{"compound": "TiMoVC2 (titanium molybdenum vanadium carbide)", "space_group": "R3m", "method": "r2SCAN", "room-temperature resistivity [μΩ cm]": 20.3}